DFT results

With DFT (PBEsol), we obtain for Hf$_2$N$_2$Se in P6$_3$/mmc a mean electron effective mass of 0.42 electron masses.

Calculations on Sb$_2$S$_2$Se in R-3m with PBEsol+D3(BJ) yield a mean electron effective mass of 0.19 electron masses.

Calculations on NaCsTe in F-43m with AK13 yield a mean electron effective mass of 1.05 electron masses.

Calculations on KLiSn$_2$Br$_6$ in R3 with DFT (r2SCAN) yield a mean electron effective mass of 0.74 electron masses.

Calculations on Al$_5$AsSb$_4$ in R3m with vdW-DF2 yield a mean electron effective mass of 0.12 electron masses.

With DFT (r2SCAN), we obtain for In2GaPAs2 in P3m1 a mean electron effective mass of 0.03 electron masses.

Calculations on Mg$_2$Be$_3$S$_4$Se in Imm2 with PBEsol+U yield a mean electron effective mass of 0.43 electron masses.

Calculations on NaGeO$_6$I in P312 with PBEsol+D3(BJ) yield a mean electron effective mass of 0.53 electron masses.

With r²SCAN+rVV10, we obtain for AlInO$_2$Cl$_2$ in Pmm2 a mean electron effective mass of 0.43 electron masses.

Calculations on Mg$_2$HgZnSe$_4$ in I-42m with mBEEF yield a mean electron effective mass of 0.17 electron masses.

With DFT (LDA), we obtain for MgGa$_2$GeN$_4$ in I-42m a mean electron effective mass of 0.21 electron masses.

With SCAN+rVV10, we obtain for Cd$_4$MgBeS$_2$Se$_4$ in Cm a mean electron effective mass of 0.15 electron masses.

Calculations on MgCdZnTe$_3$ in Cm with hybrid DFT (HSE06) yield a mean electron effective mass of 0.14 electron masses.

With DFT (r2SCAN), we obtain for Cs2AgBiBr6 in Fm-3m a mean electron effective mass of 0.29 electron masses.

With DFT (PBEsol), we obtain for LiGaSbH in P3m1 a mean electron effective mass of 0.24 electron masses.

Calculations on Rb5NaS2Te in P4/mmm with DFT (r2SCAN) yield a mean electron effective mass of 0.40 electron masses.

Calculations on Ca$_3$SeTe$_2$ in P-3m1 with DFT (r2SCAN) yield a mean electron effective mass of 0.38 electron masses.

Calculations on Ba$_2$SiGeO$_6$ in P2$_1$ with DFT (r2SCAN) yield a mean electron effective mass of 0.44 electron masses.

Calculations on In$_2$Ga$_2$Al$_3$As$_7$ in R3m with DFT (LDA) (remark: doubtful: the gap is so narrow that the bands may be inverted) yield a mean electron effective mass of 0.04 electron masses.

With DFT (r2SCAN), we obtain for CdHgBe2Te4 in P3m1 a mean electron effective mass of 0.12 electron masses.

Calculations on Zn$_6$Se$_5$O in P31m with DFT (PBEsol) yield a mean electron effective mass of 0.09 electron masses.

With DFT (PBEsol), we obtain for Zn$_4$TeSe$_3$ in Cm a mean electron effective mass of 0.15 electron masses.

Calculations on RbCaSbI$_6$ in P312 with SG4 yield a mean electron effective mass of 1.42 electron masses.

Calculations on In$_4$GaP$_3$As$_2$ in Imm2 with hybrid DFT (HSE06) yield a mean electron effective mass of 0.06 electron masses.